Within DFT-PBEsol, ZrCu3S4 (P-43m) is found to have a B0 of 37 GPa.
Ag3SeH (Pm-3m) was studied in PET-MAD-S 1.6 (machine-learned potential), where its B0 equals 84 GPa.
Within DFT (r2SCAN), SrMg2Zn2 (I4/mmm) is found to have a B0 of 40 GPa.
USi3 (Pm-3m) was studied in DFT-PBEsol, where its B0 equals 146 GPa.
Ag2AlGaSSe3 (P1) was studied in DFT (r2SCAN), where its B0 equals 54 GPa.
Within DFT (r2SCAN), ScAl6GaAs8 (P3m1) (remark: doubtful: the cell is unstable against strain in DFT) is found to have a B0 of 73 GPa.
Within DFT (r2SCAN), TaPd2 (Immm) is found to have a B0 of 224 GPa.
Within DFT (r2SCAN), fcc Ag is found to have a B0 of 105 GPa. In experiments on Ag (Fm-3m), the bulk modulus is 103.6 GPa.
Within DFT-PBEsol, SrMnSi (P4/nmm) is found to have a B0 of 34 GPa.
BaPd2Si2 (P4/nmm) was studied in DFT-PBEsol, where its B0 equals 81 GPa.
Within PET-OMat-S (machine-learned potential), Mg2ScHg (I4/mmm) is found to have a B0 of 52 GPa.
Within DFT (r2SCAN), AuGaS2 (P42/m) (on the lattice of AuAlS2) is found to have a B0 of 15 GPa.
Sr2NiPd (P63/mmc) was studied in DFT-PBEsol, where its B0 equals 27 GPa.
Within PET-OMat-S (machine-learned potential), Co4Pt3 (Imm2) is found to have a B0 of 185 GPa.
Within MACE-MPA-0 (machine-learned potential), TaCo3Si5 (Imm2) is found to have a B0 of 175 GPa.
Zr3HfCN3 (P4/mmm) was studied in hybrid DFT (HSE06), where its B0 equals 270 GPa.
Within rVV10, Ti2NbSnS8 (P2/m) is found to have a B0 of 41 GPa.
Ba2SrRuS6 (I4/m) was studied in MACE-MPA-0 (machine-learned potential), where its B0 equals 59 GPa.
Within PBEsol+SOC, TiRu3 (Pm-3m) is found to have a B0 of 274 GPa.
V2FeIr3 (Cmmm) was studied in PET-OMat-S (machine-learned potential), where its B0 equals 224 GPa.
Within DFT-PBEsol, Mn2SeTe (P3m1) (on the lattice of Cd2SeTe) is found to have a B0 of 28 GPa.
Within DFT-PBEsol, BaLi2HfSe4 (I-42m) is found to have a B0 of 34 GPa.
Sr2PtNi3 (R-3m) was studied in DFT (r2SCAN), where its B0 equals 97 GPa.
TiNb2CoCu6 (P4mm) was studied in PET-OMat-S (machine-learned potential), where its B0 equals 151 GPa.
MnCo2Al (P42/mmc) was studied in PET-OMat-S (machine-learned potential), where its B0 equals 191 GPa.
ZrMo6P4 (P-6m2) was studied in SevenNet-0 (machine-learned potential), where its B0 equals 223 GPa.
Within DFT (LDA), TaMo2 (Fd-3m) is found to have a B0 of 260 GPa.
Within rVV10, MoW3Se7Te (P3m1) is found to have a B0 of 50 GPa.
Within HSE06+D3, ScSiSe3 (P-31m) (on the lattice of ScSiTe3) is found to have a B0 of 8 GPa.
Nb6FeRu (Pm-3) was studied in DFT (r2SCAN), where its B0 equals 213 GPa.
MgCd2Sn2Te5 (R-3m) was studied in SevenNet-l3i5 (machine-learned potential), where its B0 equals 43 GPa.
La2Rh3Zn (R-3m) was studied in DFT (r2SCAN), where its B0 equals 117 GPa.